Computed values

[r2SCAN+U] TaNiO₄ [#13], 600 K: force from third-order IFCs as % of that from second-order IFCs at classical thermal displacements = 22, four-phonon scattering as a percentage of all scattering of heat-carrying phonons = 6, off-diagonal contribution to lattice thermal conductivity in percent = 14
[r2SCAN meta-GGA] In₂SrBa₂O₆ [#139], 300 K: force from third-order IFCs as % of that from second-order IFCs at classical thermal displacements = 18, four-phonon scattering as a percentage of all scattering of heat-carrying phonons = 16, off-diagonal contribution to lattice thermal conductivity in percent = 18